Cl-capped Si(111) with Cl bonded 1:1 to the top-layer Si atoms, Si atom (in SiH3; bonded to 3 H, and to Cl of the surface) of reacted Si2H6 (split into SiH3 (on Si) and ClH3Si (with Cl from the slab, with no bond to the surface)), areal coverage of 0.87 per square nanometer | HSE06 ΔSCF on r2SCAN+rVV10 geometries (remark: its lab check passed, but had no case like this; other products may be lower) | Si 2p3/2 BE (vs. E_vac of the adsorbate-free surface, one-point calibration to experiment) 107.05 eV | silicon 2p3/2 core-electron binding energy shift (ΔCEBE) from the same level in the substrate 1.83 eV
bare β-Si3N4(0001), surface Si atom (bonded to H and 3 N; 0.2 Å below the adsorbate-free surface's top heavy atom; Si-N 1.64 to 1.79 Å; one of 2 alike) beside reacted trisilylamine (split into H6NSi3 (on N and Si) and 3 × H (on Si)), coverage 0.67 per nm² | PBEsol ΔSCF on r2SCAN+rVV10 geometries (remark: its lab check passed, but had no case like this; the surface is metastable, as it has a lower form; other products may be lower) | Si 2p3/2 BE (vs. E_vac of the adsorbate-free surface, one-point calibration to experiment) 105.81 eV | silicon 2p3/2 core-electron binding energy shift (ΔCEBE) from the same level in the substrate -0.91 eV
Si0.5Ge0.5(100)-(2×1), with one Cl on each dimer atom, surface Si atom (bonded to Si and 2 Ge, and to F of the adsorbate; 3.3 Å below the adsorbate-free surface's top heavy atom) beside reacted NF3 (split into FN (on Ge and Si), F (on Si) and F (on Ge)), coverage 0.82 per nm² | PBEsol ΔSCF on r2SCAN+rVV10 geometries (remark: one random arrangement of the alloy; other products may be lower) | Si 2p3/2 BE (vs. E_vac of the adsorbate-free surface, one-point calibration to experiment) 106.23 eV | silicon 2p3/2 core-electron binding energy shift (ΔCEBE) from the same level in the substrate 0.87 eV